At the PET-MAD-S 1.6+D3(BJ) (machine-learned potential) level, the gallium gold sulfide GaAuS₃ (C2/c) shows a ΔHf of -0.34 eV atom⁻¹.
According to PET-OMat-S (machine-learned potential), BaAl2ZrO6 (P4/mmm) has a lowest zone-center optical phonon frequency (negative if imaginary) of -255.7 cm⁻¹.